Computed values

With AMSET (r2SCAN's bands fitted to HSE06's, with spin-orbit coupling), we obtain for α-MgH2 (temperature: 300, bands: hse06, carriers: electrons, doping: 19) a share of polar phonons in the pure crystal's scattering of electrons at 300 K of 60 %, a rate at which polar phonons scatter electrons in the pure crystal at 300 K of 3.9 per ps and a Seebeck coefficient with 10¹⁹ electrons per cm³ at 300 K by AMSET of -317 μV/K.